Calculated properties

Compound & Symmetry & Theory & Density of states within about 0.2 eV of the Fermi level [states/eV per atom] & Mean Fermi velocity [10⁵ m/s] \\
\hline
NbRh$_2$Zn & I4/mmm & DFT-r2SCAN & 0.350 & 5.926 \\